Computed values

When Ruddlesden-Popper Sr5Ti4O13 with 2 Ca for Sr in 2 formula units (lowest arrangement found, stress-free, space group Cc, the ideal Ruddlesden-Popper cell's axes a ≤ b, single domain at 0 K and fixed strain) is calculated with LDA (remark: the same calculation in r2SCAN+rVV10 missed its lab check; functionals disagree over twofold along one direction; the cell is polar, so this may be a frozen ferroelectric's response), the mean static permittivity is 122, the static permittivity along a is 161, the static permittivity along b is 161 and the static permittivity along c is 43.9.
When anatase TiO2 with 1 Pb for Ti and 2 F for O in 16 formula units (lowest arrangement found, stress-free, space group P-4m2, the ideal anatase cell's axes a ≤ b, single domain at 0 K and fixed strain) is calculated with r2SCAN+rVV10 with PBEsol's Born charges and ε∞ (remark: this method missed its lab check), the mean static permittivity is 42.1, the static permittivity along a is 49.8, the static permittivity along b is 49.8 and the static permittivity along c is 26.6.
We ran HSE06 on polar o-Hf0.5Zr0.5O2 co-doped on the cation sublattice with Ga (3.12%) and P (3.12%) (fully relaxed, single Hf15Zr15GaPO64 SQS) and found that its mean static permittivity (at fixed strain) is 24.6, its static permittivity along the long axis a (at fixed strain) is 19.7, its static permittivity along b (at fixed strain) is 25.4 and its static permittivity along the polar axis c (at fixed strain) is 28.7.
We ran HSE06 on t-phase HfO2 (space group P42/nmc) with 6.25 cation% Si and 6.25 cation% Ti (fully relaxed, single Hf28Si2Ti2O64 SQS) (remark: the same calculation in r2SCAN+rVV10 missed its lab check; the tetragonal cell is distorted, and is tetragonal only on average; the cell is held, and may deform if free) and found that its mean static permittivity (at fixed strain) is 38.5, its lowest principal static permittivity (at fixed strain) is 18.3, its middle principal static permittivity (at fixed strain) is 46.2 and its highest principal static permittivity (at fixed strain) is 50.8.
When Sr-site-substituted SrTiO3 in the perovskite structure (4 Pb per 8 f.u.) (single quasirandom supercell, lattice fixed at its zero-stress parameters, P42mc phase, a ≤ b ≤ c in pseudocubic notation, single-domain state at 0 K) is calculated with r2SCAN+rVV10 with PBEsol's Born charges and ε∞ (remark: this method missed its lab check; the cell is polar, so this may be a frozen ferroelectric's response; omits the quantum motion that keeps real SrTiO3 non-polar), the mean static permittivity is 135, the static permittivity along a is 183, the static permittivity along b is 183 and the static permittivity along c is 39.2.
We ran LDA on NaCl-type CaO with 1 Sr substituted for Ca per 16 formula units (stress-free, space group Im-3m, pseudocubic axes a ≤ b ≤ c, single domain at 0 K and fixed strain) (remark: the same calculation in r2SCAN+rVV10 missed its lab check) and found that its mean static permittivity is 15.6, its static permittivity along a is 15.6, its static permittivity along b is 15.6 and its static permittivity along c is 15.6.
When t-phase HfO2 (space group P42/nmc) with 6.25 cation% Ca and 12.5 cation% Nb (fully relaxed, single Hf26Nb4Ca2O64 SQS) is calculated with r2SCAN+rVV10 (remark: this method missed its lab check; the tetragonal cell is distorted, and is tetragonal only on average; the cell is held, and may deform if free), the mean static permittivity (at fixed strain) is 45.5, the lowest principal static permittivity (at fixed strain) is 17.9, the middle principal static permittivity (at fixed strain) is 47.6 and the highest principal static permittivity (at fixed strain) is 70.9.
When P42/nmc tetragonal Hf0.5Zr0.5O2, Tm on 6.25% of cation sites, compensating O vacancies on 1.56% of O sites (fully relaxed, single Hf15Zr15Tm2O63 SQS) is calculated with HSE06 (remark: the same calculation in r2SCAN+rVV10 missed its lab check), the mean static permittivity (at fixed strain) is 50.0, the lowest principal static permittivity (at fixed strain) is 20.4, the middle principal static permittivity (at fixed strain) is 58.2 and the highest principal static permittivity (at fixed strain) is 71.4.
When an anatase TiO2 supercell of 16 formula units with 1 V substituting for Ti and 1 N for O (lowest-energy ordering found, zero-stress cell, space group Pm, a and b of the ideal anatase cell chosen so that a ≤ b, single domain at 0 K under fixed strain) is calculated with LDA (remark: the same calculation in r2SCAN+rVV10 missed its lab check), the mean static permittivity is 43.8, the static permittivity along a is 52.1, the static permittivity along b is 51.0 and the static permittivity along c is 28.2.
When vacancy-compensated HfO2:Y (space group P42/nmc, 6.25 at.% Y on a cation basis, 1.56% of O sites empty, dopants successively filling neighboring cation planes ⊥ b of the polar phase) (relaxed lattice, Hf30Y2O63 simulation cell) is calculated with PBEsol (remark: the same calculation in r2SCAN+rVV10 missed its lab check; the tetragonal cell is distorted, and is tetragonal only on average; the cell is held, and may deform if free; functionals disagree widely; the atoms moved further after the cell was relaxed, which leaves some stress), the mean static permittivity (at fixed strain) is 44.3, the lowest principal static permittivity (at fixed strain) is 22.0, the middle principal static permittivity (at fixed strain) is 49.1 and the highest principal static permittivity (at fixed strain) is 61.9.
When monoclinic (P21/c) Hf0.75Zr0.25O2 with Ti on 3.12% of the cation sites (stress-free, one quasi-random Hf23Zr8TiO64 cell) is calculated with LDA, the mean static permittivity (at fixed strain) is 18.5, the lowest principal static permittivity (at fixed strain) is 14.9, the middle principal static permittivity (at fixed strain) is 19.3 and the highest principal static permittivity (at fixed strain) is 21.4.
We ran PBEsol on Tb-substituted m-phase HfO2 (P21/c) with a Tb cation fraction of 6.25% and a compensating O-vacancy fraction of 1.56% (fully relaxed, single Hf30Tb2O63 SQS) and found that its mean static permittivity (at fixed strain) is 18.0, its lowest principal static permittivity (at fixed strain) is 15.2, its middle principal static permittivity (at fixed strain) is 18.5 and its highest principal static permittivity (at fixed strain) is 20.3.